Calculated properties

SG4 predicts that a (001)-oriented film of SrPtIn (thickness ≈ 14 Å, indices referred to the ordered cell) has a work function of 3.49 eV. DFT (r2SCAN) gives the (0001) face of ScPd2In2 (P-3m1) (16.4-Å-thick slab) a work function of 4.07 eV. DFT (r2SCAN) gives the (010) surface of Ti4TaRu (C2/m) (6.7 Å film) a work function of 4.51 eV. DFT (LDA) predicts that the (001) face of YGe (I4_1/amd) (10.6-Å-thick slab) has a work function of 2.96 eV. hybrid DFT (HSE06) predicts that the (010) face of In3B2PAs4 (Imm2) (7.6-Å-thick slab) has a work function of 4.53 eV. DFT (r2SCAN) predicts that a (100)-oriented film of Ba3Al2Sn2 (approx. thickness 11 Å, In instead of the outermost Al) has a work function of 3.35 eV. DFT-PBEsol gives a two-dimensional (2D) nanosheet of AgP2VS6 (remark: not the ground state) a work function of 5.46 eV. DFT-PBEsol predicts that the (110) face of Ca2La3Ir2 (C2/m) (11.2-Å-thick slab) has a work function of 2.73 eV. DFT-PBEsol predicts that the (110) surface of MoGeSi (P4/mmm) (9.2 Å film) has a work function of 4.33 eV. DFT-PBEsol gives the (101) face of Sc5PtAu4 (P4/mmm) (13.2-Å-thick slab) a work function of 3.62 eV. HSE03 gives a (10-10)-oriented film of MgLaCu2 (slab thickness of about 8 Å) a work function of 2.99 eV. DFT-PBEsol gives the (100) face of HfTiBi (Pnma) (10.9-Å-thick slab) a work function of 3.34 eV. DFT-PBEsol gives the (010) face of Zr2Pt2Ga (C2/c) (8.4-Å-thick slab) a work function of 3.82 eV. hybrid DFT (HSE06) predicts that the (001) face of Ag2In (I4_1/amd) (12.6-Å-thick slab) has a work function of 4.12 eV. DFT-PBEsol predicts that a (010)-oriented film of ScTiGe4 (thickness ≈ 9 Å, indices referred to the ordered cell) has a work function of 4.28 eV. mBEEF predicts that the (010) surface of Y3Pt2PdIn2Sn (Amm2) (19.9 Å film) has a work function of 3.63 eV.